First-principles data

## Ru₂CuAl₃ (space group No. 129)
DFT-PBEsol results
lowest optical phonon at the zone centre (negative if imaginary): 85.97 cm⁻¹